Calculated properties

r²SCAN run on cubic Ru [Fm-3m], decohesion between adjacent (111) planes, interlayer spacing 2.19 Å at the cleavage plane finished: density of broken bonds = 48.4 per nm², longitudinal elastic stiffness along the plane's normal = 673 GPa
BEEF-vdW on rescaled rev-vdW-DF2 geometries run on W_Rh in RhAl(110) (Al/Rh-terminated, site depth 0.2 Å) (remark: the same calculation in rev-vdW-DF2 missed its lab check on pure metals) finished: substitution energy (W taken from solid W, Rh returned to solid Rh) = 3.62 eV, segregation energy (from the like site 4.3 Å deep, negative if this site is favored) = 0.24 eV
r²SCAN run on amorphous In-Ga-Zn oxide (In:Ga:Zn = 1:1:4), In atom (with a share of the trapped electrons; neighbours O at 2.14, 2.17, 2.22 and 2.24 Å; nearest metal In at 2.90 Å; 4.18 Å from the defect) at interstitial H (charge -1; as a hydroxyl; nearest metals Zn at 2.2 Å, Zn at 2.7 Å, In at 2.7 Å, Zn at 2.7 Å and Zn at 2.8 Å) (remark: not checked against measurements; a learned potential made the glass; it may ionize in a larger cell; metals trap two of the electrons, and in HSE06 such forms are almost never as stable as charge +1; without the cell's charged background, about 0.2 eV higher per unit of positive charge; with the core hole its sign may differ) finished: initial-state In 1s binding-energy shift (relative to its element's mean in the defect-free film) = 0.01 eV, initial-state In 1s binding-energy shift (relative to the same atom without the defect) = 0.11 eV
r²SCAN+rVV10//rev-vdW-DF2 run on cleavage of one Al–F bond in adsorbed Al(CH3CH(CH2)CH3)F2 to give adsorbed Al(CH3CH(CH2)CH3)F and F on Al-terminated RuAl(100) (remark: this method puts whole depositions too far uphill) finished: reaction energy (each species adsorbed separately) = 1.06 eV
r²SCAN run on amorphous In-Ga-Zn oxide (In:Ga:Zn = 1:4:1), H atom (neighbours Zn at 2.04 Å (which has 5 O), Ga at 2.14 Å (5 O); nearest O at 2.18 and 2.36 Å) with the most spin in its sphere at interstitial H (charge 0; as H on metal; nearest metals Zn at 2.0 Å, Ga at 2.1 Å, Ga at 2.6 Å, Ga at 2.9 Å and Ga at 3.2 Å) (remark: a learned potential made the glass; this form is never the stable one in HSE06) finished: isotropic ¹H hyperfine coupling = 1142 MHz, principal ¹H hyperfine value (smallest in size) = 1138 MHz, principal ¹H hyperfine value (middle in size) = 1144 MHz, principal ¹H hyperfine value (largest in size) = 1145 MHz
RPBE run on substitutional Si on Ni sites at the (110) twin boundary of MnP-type NiSi, a single antisite in a boundary cell of area 0.68 nm² (remark: not checked against measurements) finished: segregation energy from a substitutional site in bulk NiSi (negative if bound) (most stable site) = -0.41 eV
ωB97M-V//ωB97X-D3(BJ) run on CN⁻ formation by electron impact on gas-phase C2N2 (ion-pair channel, with CN⁺ as co-product), parent molecule: cyanogen (remark: not checked against measurements) finished: thermochemical threshold energy at 0 K = 16.02 eV
harmonic free energies on r²SCAN+rVV10//rev-vdW-DF2 run on NO(ads) on Pt(111), 1.29 nm² surface supercell (remark: rough, and ignores reactions) finished: equilibrium coverage (200 °C, under 10 Pa of NO) = 9.3 per nm², equilibrium coverage (300 °C, under 10 Pa of NO) = 4.7 per nm², equilibrium coverage (400 °C, under 10 Pa of NO) = 4.7 per nm²
HSE06 on r²SCAN+rVV10 geometries run on layered hexagonal GaN co-doped with 12.5 cat% Ca and 12.5 cat% Hf, held flat, 0 GPa, Ga36Ca6Hf6N48 quasirandom supercell, single configuration (remark: not checked against measurements) finished: energy relative to the wurtzite phase = 285.8 meV per formula unit
r²SCAN+rVV10 run on AlN (wurtzite), B content 25% of all cation sites, adjacent basal planes filled in turn by B, fully relaxed Al36B12N48 supercell finished: longitudinal sound speed along c at open circuit = 11.86 km/s
r²SCAN + one-dimensional multiphonon theory with HSE06 coupling run on α-Al2O3, S_O center, spin state with total moment 1 μB for defect charge +1 and 0 μB for defect charge 0 (remark: one charge is never the lowest (negative U); from an extrapolated curve; such values missed their lab check badly, and real capture can be far faster) finished: direct multiphonon capture cross-section at 300 K (hole capture at charge 0) = 2.5e-15 cm²
B2GP-PLYP-D3(BJ)//ωB97X-D3(BJ) run on gaseous AlH(SH), name: hydrido(sulfanyl)aluminium (remark: not checked against measurements) finished: vertical ionization energy = 7.93 eV, adiabatic ionization energy = 7.10 eV, vertical electron affinity = 1.01 eV, adiabatic electron affinity = 1.42 eV, anion vertical detachment energy = 1.74 eV
PBEsol run on rhombohedral Hf-Be compound Hf2Be17 [R-3m], r2SCAN-optimized geometry finished: product ρλ of resistivity and mean free path (constant mean free path, along a) = 18.2 ×10⁻¹⁶ Ω m², product ρλ of resistivity and mean free path (constant mean free path, along c) = 18.2 ×10⁻¹⁶ Ω m², product ρλ of resistivity and mean free path (constant mean free path, from the conductivity's mean over directions) = 18.2 ×10⁻¹⁶ Ω m²
rev-vdW-DF2 run on P_Se defect in a free-standing 1T-ZrSe2 monolayer (remark: depends on the cell's size; a lower bound, as the guest's own compounds aren't counted; not checked against measurements) finished: formation energy when neutral (Zr-rich, with P from black P) = -0.18 eV, formation energy when neutral (Se-rich, with P from black P) = 1.76 eV
r²SCAN+rVV10//rev-vdW-DF2 run on the reaction CH3CH(OH)CH2NCH2* → CH3CH(O)CH2NCH2* + H* on Ni-terminated δ-Ni2Si(100) (axes b < a < c) (remark: the same calculation in rev-vdW-DF2 missed its lab check) finished: activation barrier from the adsorbed reactant = 0.80 eV, energy of the transition state relative to the gas-phase reactant = -1.38 eV
r²SCAN+rVV10 run on SiI4 on fluorinated monoclinic HfO2(-111) with 18.3 F/nm², undissociated, 0.76 molecules/nm² (remark: not checked against measurements; the surface is metastable, as it has a lower form) finished: adsorption energy (negative if bound) = -0.60 eV
r²SCAN + dilute-defect thermodynamics run on tetragonal Mo5Si3 (molybdenum silicide) [I4/mcm], 0.2 at.% Si-rich (remark: this method missed its lab check on diffusion in compounds) finished: effective activation energy at 300 °C of diffusion by the Mo vacancy, formation plus migration (along c) = 2.60 eV, effective activation energy at 300 °C of diffusion by the Si vacancy, formation plus migration (along c) = 3.57 eV, effective activation energy at 300 °C of diffusion by the Mo antisite-vacancy pair, formation plus migration (along c) = 9.07 eV, effective activation energy at 300 °C of diffusion by the Si antisite-vacancy pair, formation plus migration (along c) = 3.23 eV, effective activation energy at 300 °C of diffusion by the Mo interstitial, formation plus migration (along c) = 7.71 eV, effective activation energy at 300 °C of diffusion by the Si interstitial, formation plus migration (along c) = 4.11 eV
PBE0-D3(BJ)/SMD//B3LYP-D4 run on Zr–N bond cleavage in Zr(OH)3-NHZr(OH)3 (a cluster model of an oxidized zirconium nitride surface) by HF2⁻ in aqueous solution, explicit solvation by 3 further H2O, 1 mol dm⁻³ etchant, mechanism in which the metal first coordinates the new ligand (remark: this method missed its lab check; includes the metal's uptake of water; the metal may hold too few waters; forms with a further bridge, which can be much lower, were left out) finished: Gibbs energy of the reactant complex relative to the separated reactants (25 °C) = -87.9 kJ/mol, Gibbs energy of the first transition state relative to the separated reactants (Zr-F forms, 25 °C) = -73.9 kJ/mol, Gibbs energy of the first intermediate relative to the separated reactants (with the bond whole and a new group other than water on the metal, 25 °C) = -135.6 kJ/mol, Gibbs energy of the second transition state relative to the separated reactants (Zr-F forms, 25 °C) = -111.2 kJ/mol, Gibbs energy of the second intermediate relative to the separated reactants (with the bond whole and a new group other than water on the metal, 25 °C) = -178.1 kJ/mol, Gibbs energy of the product complex relative to the separated reactants (25 °C) = -191.8 kJ/mol
r²SCAN-D4/SMD//B3LYP-D4 with 12 explicit outer waters run on [Co(H2O)6]³⁺ + C3H3N2⁻ ⇌ [Co(C3H3N2)(H2O)5]²⁺ + H2O in water, ligand, in any protonation state: imidazole (remark: the same calculation in ωB97M-V/SMD missed its lab check; the method's mean absolute error on like measurements is 1.9 log units; a ligand is largely a radical, so the oxidation state is only formal) finished: log10 of the binding constant at 25 °C = 7.9
rev-vdW-DF2 run on the reaction Ir(CH2CHCH2)(CO)3* → Ir(CO)3* + CH2CHCH2* on Si-terminated IrSi(011) (axes b < a < c) (remark: this method puts whole depositions too far uphill) finished: reaction energy (each species adsorbed separately) = -1.07 eV
rev-vdW-DF2//r²SCAN+rVV10 run on pristine TiN(100), WF6 adsorbed on a full inhibitor layer of butanethiol (bound by BuSH → C4H9S* + ½ H2; 5.6 per nm²), 1.78 nm² surface unit cell (remark: not checked against measurements; its electronic state is in doubt; the reference layer relaxed to a lower form) finished: molecular adsorption energy (negative if bound) = -0.41 eV
RPBE//rev-vdW-DF2 run on reaction Ir(MeCp)(chd)* → Ir(cyclo[C(CH2)CHCHCHCH])(chd)* + H* on Ir(111) precovered with 5.0 O per nm², 1.61 nm² cell, chd: 1,3-cyclohexadiene (remark: the reactant is unbound in this method, so this means little) finished: activation barrier from the adsorbed reactant = 0.90 eV
r²SCAN run on cubic InP (indium phosphide) [F-43m], under (001)[110] shear, all other stress components relaxed finished: strain normal to the plane (at 21% shear strain) = 3.4 %, strain normal to the plane (at 24.5% shear strain) = 4.3 %, strain normal to the plane (at 28% shear strain) = 5.3 %, strain normal to the plane (at 31.5% shear strain) = 6.5 %, strain normal to the plane (at 35% shear strain) = 7.5 %, strain normal to the plane (at 38.5% shear strain) = 10.4 %
r²SCAN+rVV10 run on Cr(CO)6 on unpassivated, bare Mo(110), undissociated, 0.89 molecules/nm² finished: deformation energy of the surface = 0.80 eV, deformation energy of the adsorbate = 5.82 eV, interaction energy of the deformed adsorbate and surface = -11.54 eV, nonlocal dispersion term of the adsorption energy = -0.97 eV